Calculated properties

## Si(100)-(2×1), with one NH2 and one H on each dimer, and every NH2 on the same side of the row, etch step (*Si)2(*SiH)Si(NH2) + H2O(g) → (*Si)2Si(NH2)(OH) + *SiH2 (H2O breaking the Si-Si dimer bond), 1.18 nm² cell
rev-vdW-DF2//r2SCAN+rVV10 results
remark: not checked against measurements
adsorption energy of the pre-reaction complex (negative if exothermic): -0.52 eV
relative energy of the product (separated reactants = 0): -0.90 eV

## bare Ir(111) surface, etch step CH3Cl(g) → CH3 (on 1 Ir) + Cl (on 3 Ir) (CH3Cl breaking its C-Cl bond), 1.02 nm² supercell
rev-vdW-DF2//r2SCAN+rVV10 results
remark: not checked against measurements
adsorption energy of the unreacted molecule (negative = exothermic): -0.51 eV
energy of reaction, separated reactants to product: -1.34 eV

## hydroxylated α-cristobalite SiO2(101) with 4.9 single silanols per nm², reaction O-Fe(iPr-amd)* + H2S → O-Fe(SH)* + HiPr-amd (co-reactant's ligand exchange; following O-H* + Fe(iPr-amd)2 → O-Fe(iPr-amd)* + HiPr-amd; the grafted Fe is bonded to one O and one OH of the surface; iPr-amd = N,N'-diisopropylacetamidinato), 1.63 nm² supercell
r2SCAN+rVV10 results
remark: not checked against measurements
precursor-state adsorption energy before reaction (negative = bound): -0.65 eV
E(separated products) − E(separated reactants): 0.27 eV
ΔE_rxn from the separated reactants to the separated products, at the most favourable site found: 0.15 eV
reaction energy excluding product desorption (separated reactants to adsorbed products): -1.61 eV
energy of desorption of the gaseous product: 1.88 eV

## clean InAs(001)-(2×4)β2, reaction H2O(g) → OH* + H* (dissociative adsorption) at the two atoms of one dimer (bare As and bare As), dimer in the top layer, surface cell of 2.96 nm²
rev-vdW-DF2//r2SCAN+rVV10 results
remark: not checked against measurements; the adsorbed state is at another site
precursor-state adsorption energy before reaction (negative = bound): -0.62 eV

## hydroxylated β-Ga2O3(010), with 5.8 terminal OH and 5.8 bridging OH per nm², reaction OH* + HCOOH → O2CH* + H2O (surface group's replacement), 1.37 nm² cell
ωB97M-V//r2SCAN+rVV10 results
remark: not checked against measurements
precursor-state adsorption energy before reaction (negative = bound): -1.07 eV
E(separated products) − E(separated reactants): -0.50 eV
ΔE_rxn from the separated reactants to the separated products, at the most favourable site found: -0.60 eV
reaction energy excluding product desorption (separated reactants to adsorbed products): -1.10 eV
energy of desorption of the gaseous product: 0.60 eV

## Ge(110), with one H on each top Ge atom, etch step (*Ge)(*GeH)2GeCl + HF(g) → (*Ge)(*GeH)GeClF + *GeH2 (HF breaking the Ge-Ge chain bond), 1.36 nm² cell
rev-vdW-DF2//r2SCAN+rVV10 results
remark: not checked against measurements
adsorption energy of the pre-reaction complex (negative if exothermic): -0.31 eV
relative energy of the product (separated reactants = 0): 0.98 eV
ΔE_rxn (separated reactants → product, best site found): 0.87 eV

## β-ZrF4(-111) slab, ligand transfer F* + AlCl(CH3)2 → Cl* + AlF(CH3)2, which hands Cl to a top Zr atom (originally bonded to 6 F), 1.80 nm² supercell
HSE06-D3(BJ)//r2SCAN+rVV10 results
remark: not checked against measurements
adsorption energy of the unreacted molecule (negative = exothermic): -1.33 eV
energy of reaction between the separated reactants and the separated products: 0.05 eV
E(adsorbed products) − E(separated reactants): -1.35 eV
ΔE_des of the gaseous product: 1.39 eV

## clean GaAs(110), reaction NH3(g) → NH2* + H* (dissociative adsorption; NH2 goes to the Ga atom and H to the As atom) at two bonded surface atoms (bare Ga and bare As), 1.35 nm² cell
RPBE//r2SCAN+rVV10 results
remark: not checked against measurements
precursor-state adsorption energy before reaction (negative = bound): -0.71 eV
product energy referenced to the separated reactants: 0.36 eV

## (0001) surface of β-Si3N4 covered with 6.0 F/nm² and 6.0 NH/nm², ligand transfer F* + Ga(NMe2)3 → NMe2* + GaF(NMe2)2, which hands NMe2 to a top Si atom (originally bonded to 3 N and 1 F), 1.50 nm² supercell
HSE06-D3(BJ)//r2SCAN+rVV10 results
remark: not checked against measurements
adsorption energy of the unreacted molecule (negative = exothermic): -0.75 eV
energy of reaction between the separated reactants and the separated products: 0.17 eV
E(adsorbed products) − E(separated reactants): -0.39 eV
ΔE_des of the gaseous product: 0.55 eV

## hydroxylated α-Al2O3(0001) surface with 15.3 nm⁻² of bridging OH, reaction O-H* + AlMeCl2 → O-AlCl2* + CH4 (first ligand exchange), cell area 1.37 nm²
r2SCAN+rVV10 results
remark: not checked against measurements
energy of adsorption of the unreacted species (exothermic taken as negative): -2.48 eV
net energy change from isolated reactants to isolated products: -3.12 eV
energy of the separated products relative to the separated reactants for the best site identified: -3.44 eV
energy change on going from infinitely separated reactants to surface-bound products, before any desorb: -3.36 eV
volatile by-product desorption energy: 0.24 eV

## LaF3(0001) facet, ligand transfer F* + HfCl4 → Cl* + HfFCl3, which hands Cl to a top La atom (originally bonded to 9 F), 1.33 nm² supercell
RPBE//r2SCAN+rVV10 results
remark: not checked against measurements
adsorption energy of the unreacted molecule (negative = exothermic): 0.05 eV
energy of reaction between the separated reactants and the separated products: -0.18 eV
E(adsorbed products) − E(separated reactants): -0.34 eV
ΔE_des of the gaseous product: 0.16 eV

## pristine anatase TiO2(001), etch step *TiBr3 + HBr(g) → *TiBr3-Br + H (on 1 O), where Br is shared with Ti (HBr splitting its H-Br bond; once the site has reacted with 3 HBr), 1.28 nm² supercell
r2SCAN+rVV10 results
remark: not checked against measurements; the surface is metastable, as it has a lower form
adsorption energy of the unreacted molecule (negative = exothermic): -0.61 eV

## fluorinated bixbyite In2O3(111), with 3.4 F per nm², ligand transfer F* + SiBr4 → Br* + SiFBr3, which hands Br to a top In atom (originally bonded to 3 O and 3 F), 1.78 nm² cell
r2SCAN+rVV10 results
remark: not checked against measurements; the reagent may bind far more strongly at the surface's O
adsorption energy of the unreacted molecule (negative = exothermic): -1.01 eV

## hydroxylated wurtzite ZnO(0001) (5.6 bridging OH nm⁻²), reaction O-InCl2* + H2O → O-InCl(OH)* + HCl (co-reactant's ligand exchange; following O-H* + InCl3 → O-InCl2* + HCl; the grafted In is bonded to one O and one OH of the surface), 1.08 nm² supercell
ωB97M-V//r2SCAN+rVV10 results
remark: not checked against measurements; the polar slab has an unscreened field
precursor-state adsorption energy before reaction (negative = bound): -1.20 eV
E(separated products) − E(separated reactants): 0.80 eV
ΔE_rxn from the separated reactants to the separated products, at the most favourable site found: 0.72 eV

## H/InN(0001), reaction SiH2(g) + H* → SiH3* (insertion in a surface bond) at a surface In atom, 3/4 ML H, 1.30 nm² supercell
rev-vdW-DF2//r2SCAN+rVV10 results
remark: not checked against measurements; a structure isn't fully relaxed
precursor-state adsorption energy before reaction (negative = bound): -1.97 eV
reaction energy ΔE, separated reactants → product, at the most favorable site found: -2.92 eV

## bare Ru(0001), reaction CCTBA → CO* + C11H10Co2O5* (dissociative adsorption), 1.01 nm² cell
RPBE//r2SCAN+rVV10 results
remark: not checked against measurements
precursor-state adsorption energy before reaction (negative = bound): 0.82 eV
product energy referenced to the separated reactants: -0.18 eV
reaction energy ΔE, separated reactants → product, at the most favorable site found: -2.02 eV

## Si0.5Ge0.5(100)-(2×1), with one Cl on each dimer atom, etch step (*Ge)(*Si)GeCl2 + H(g) → (*Si)GeHCl2 + *Ge• (H• breaking the Ge-Ge back bond; once the site has reacted with 1 Cl2), at a site with one Ge that starts bonded to Cl at 2.18, Cl at 2.27, Si at 2.44 and Ge at 2.52 Å, whose 2.52 Å bond breaks, 1.22 nm² cell
HSE06-D3(BJ)//r2SCAN+rVV10 results
remark: not checked against measurements; includes the strain of a crowded layer; one random arrangement of the alloy
adsorption energy of the pre-reaction complex (negative if exothermic): -0.03 eV
ΔE_rxn (separated reactants → product, best site found): -1.87 eV

## hydroxylated rutile SnO2(110) with 4.7 terminal OH and 4.7 bridging OH per nm², reaction O-Sn(tBu)(NMe2)2* + H2O → O-Sn(tBu)(NMe2)(OH)* + HNMe2 (co-reactant's ligand exchange; following O-H* + Sn(tBu)(NMe2)3 → O-Sn(tBu)(NMe2)2* + HNMe2; the grafted Sn is bonded to one O of the surface), 1.29 nm² supercell
r2SCAN+rVV10 results
remark: not checked against measurements; sensitive to the slab's thickness
precursor-state adsorption energy before reaction (negative = bound): -0.72 eV
ΔE_rxn from the separated reactants to the separated products, at the most favourable site found: -0.40 eV

## CoCl2(10-14) with one added CoCl2 unit, ligand transfer Cl* + HCOOH → HCOO* + HCl, which hands HCOO to the added Co atom (originally bonded to 4 Cl), 1.49 nm² supercell
rev-vdW-DF2//r2SCAN+rVV10 results
remark: not checked against measurements
adsorption energy of the unreacted molecule (negative = exothermic): -1.11 eV
energy of reaction between the separated reactants and the separated products: 0.17 eV
E(adsorbed products) − E(separated reactants): -0.06 eV
ΔE_des of the gaseous product: 0.23 eV
ΔE_rxn (separated reactants → separated products, lowest-energy surface configuration found): -0.12 eV

## bare Pd(111) surface, reaction TiCl4 → TiCl3* + Cl* (dissociative adsorption), 1.05 nm² supercell
rev-vdW-DF2//r2SCAN+rVV10 results
remark: not checked against measurements; its electronic state is in doubt
precursor-state adsorption energy before reaction (negative = bound): -1.63 eV
product energy referenced to the separated reactants: -1.75 eV
reaction energy ΔE, separated reactants → product, at the most favorable site found: -1.89 eV

## clean monoclinic WO3(001) surface, etch step CF4(g) → CF3 (on 1 O) + F (on 1 W) (CF4 breaking its C-F bond), 1.08 nm² supercell
HSE06-D3(BJ)//r2SCAN+rVV10 results
remark: not checked against measurements
adsorption energy of the unreacted molecule (negative = exothermic): -0.25 eV
energy of reaction, separated reactants to product: -0.01 eV

## bare Cu(111) surface, reaction GeH4 → GeH3* + H* (dissociative adsorption), 0.88 nm² supercell
RPBE//r2SCAN+rVV10 results
remark: not checked against measurements
precursor-state adsorption energy before reaction (negative = bound): 0.40 eV
product energy referenced to the separated reactants: -0.07 eV

## clean monoclinic HfO2(-111) surface, ligand transfer O* + COCl2 → O-COCl* + Cl*, which hands Cl to a top Hf atom (originally bonded to 6 O), 1.31 nm² supercell
ωB97M-V//r2SCAN+rVV10 results
remark: not checked against measurements
adsorption energy of the unreacted molecule (negative = exothermic): -0.95 eV
energy of reaction, separated reactants to product: -3.09 eV
ΔE_rxn (separated reactants → product, most favourable site found): -3.31 eV

## LiF(100) facet, ligand transfer F* + SnCl4 → Cl* + SnFCl3, which hands Cl to a top Li atom (originally bonded to 5 F), 1.18 nm² supercell
r2SCAN+rVV10 results
remark: not checked against measurements
adsorption energy of the unreacted molecule (negative = exothermic): -0.57 eV
energy of reaction between the separated reactants and the separated products: 0.62 eV

## AlAs (110) surface, otherwise clean, reaction H2(g) + Cl* → H* + HCl(g) (exchange with a surface group; the molecule's H atom bonds to the surface group's Cl atom, and the rest of the molecule stays on the surface) at a surface Al atom, H bonded to a neighbouring As, A = 1.36 nm² per cell
HSE06-D3(BJ)//r2SCAN+rVV10 results
remark: not checked against measurements
precursor-state adsorption energy before reaction (negative = bound): -0.20 eV
E(separated products) − E(separated reactants): 1.57 eV

## (10-10) surface of AlN, otherwise clean, reaction N2H4(g) + H* → N2H3* + H2(g) (exchange with a surface group; the molecule's H atom bonds to the surface group's H atom, and the rest of the molecule stays on the surface) at a surface Al atom, cell area 1.23 nm²
HSE06-D3(BJ)//r2SCAN+rVV10 results
remark: not checked against measurements
energy of adsorption of the unreacted species (exothermic taken as negative): -2.77 eV
net energy change from isolated reactants to isolated products: -0.85 eV
energy change on going from infinitely separated reactants to surface-bound products, before any desorb: -1.16 eV
volatile by-product desorption energy: 0.32 eV

## TiN(100) clean surface, reaction SiMe3(NHSiMe3) → SiMe3* + NHSiMe3* (dissociative adsorption), 1.16 nm² supercell
rev-vdW-DF2//r2SCAN+rVV10 results
remark: not checked against measurements; its electronic state is in doubt
precursor-state adsorption energy before reaction (negative = bound): -0.77 eV
product energy referenced to the separated reactants: -0.28 eV
reaction energy ΔE, separated reactants → product, at the most favorable site found: -0.68 eV